Simulation summary

formula & symmetry & case & functional & remark & density of states within about 0.2 eV of the Fermi level [states/eV per atom] \\
\hline
Pd2In & Pnma & (010) surface, 4.2 Å film & DFT (PBEsol) & doubtful: the cells may differ in a second way, such as a distortion that only some of them made, so their differences needn't come from the stated change & 0.524 \\